Calculated properties

Formula	Space group	Theory	Result
RaLi$_{2}$GeS$_{4}$	I$\bar{4}$2m, #121	r2SCAN meta-GGA	CBM effective mass 0.48 m0
Ra$_{2}$PoO$_{4}$	I4/mmm, #139	r2SCAN meta-GGA	calculated band gap 0.60 eV
SnHfNa$_{2}$Te$_{4}$	P2/m, #10	r2SCAN+rVV10	400–700 nm absorption cross section per volume of a sphere in water in the small-particle limit 9.7 μm²/μm³; 700–1350 nm absorption cross section per volume of a sphere in water in the small-particle limit 2.1 μm²/μm³
YBa$_{3}$Te$_{4}$	Cmmm, #65	r2SCAN+rVV10	⟨V$_{Bader}$⟩(Ba) 29.2 Å³; ⟨V$_{Bader}$⟩(Y) 18.5 Å³; ⟨V$_{Bader}$⟩(Te) 50.7 Å³
Li2TbSbSe4	P2/m	r2SCAN meta-GGA	valence-band separation E$_{v1}$ − E$_{v2}$ 1.23 eV
C4H4N6O7	P-1	r2SCAN+rVV10	formation enthalpy -0.11 eV per atom
AgNbAs$_{2}$O$_{8}$	P$\bar{3}$m1, #164	r2SCAN meta-GGA	⟨V$_{Bader}$⟩(Ag) 18.5 Å³; ⟨V$_{Bader}$⟩(Nb) 8.8 Å³; ⟨V$_{Bader}$⟩(As) 7.5 Å³; ⟨V$_{Bader}$⟩(O) 15.3 Å³
PtIrLa$_{2}$	P2$_{1}$/m, #11	r2SCAN meta-GGA	average volume per atom 24.6 Å³ per atom
ScHfFeCo	F-43m	r2SCAN meta-GGA	Sc-3d N(E$_{F}$) per eV per Sc atom 0.16; Hf-5d N(E$_{F}$) per eV per Hf atom 0.22; Fe-3d N(E$_{F}$) per eV per Fe atom 0.34; Co-3d N(E$_{F}$) per eV per Co atom 0.11
Cu$_{9}$Ti$_{2}$O$_{22}$B$_{6}$	P$\bar{1}$, #2	r2SCAN+U	⟨V$_{Bader}$⟩(Cu) 11.1 Å³; ⟨V$_{Bader}$⟩(Ti) 6.9 Å³; ⟨V$_{Bader}$⟩(B) 1.6 Å³; ⟨V$_{Bader}$⟩(O) 13.8 Å³
Ag$_{9}$Pd$_{4}$Sc$_{11}$	Cmmm, #65	r2SCAN meta-GGA	N(E$_{F}$) 0.70 per eV per atom
CdPt$_{2}$Rb$_{2}$	R$\bar{3}$m, #166	r2SCAN+rVV10	first-neighbor distance r(Pt–Cd) 2.70 Å; first-neighbor distance r(Rb–Pt) 3.08 Å
Mg2Pt3Ga	R-3m	r2SCAN meta-GGA	average volume per atom 16.6 Å³ per atom
RuCoZrSc	P4mm, #99	r2SCAN meta-GGA	N(E$_{F}$) 0.36 per eV per atom
SnGe$_{3}$S$_{4}$	Pm, #6	r2SCAN+rVV10 shifted to the HSE06 gap	n$_{∞}$ 3.30; optical dielectric constant 10.9; real part of the complex refractive index at 589 nm 4.05; birefringence Δn at long wavelengths 0.114; birefringence (λ = 589 nm) 0.229; direct-transition absorption onset at α = 1 × 10⁴ cm⁻¹ 2.01 eV
Y$_{6}$BTe$_{5}$	C2/m, #12	r2SCAN+rVV10	absorptive part ε$_{2}$ of the interband dielectric function averaged from 800 to 2500 nm 4.7